DFT results

## orthorhombic YCrO3 (100) with a cubic ZrO2 (110) overlayer
r2SCAN+rVV10 results
work of separation: 2.33 J m⁻²
minimum atom–atom distance between film and substrate: 2.05 Å
interfacial dipole shift: -0.855 eV